According to r2SCAN+U, yttrium chromate(V) (I4122) has a me* of 4.20 m₀.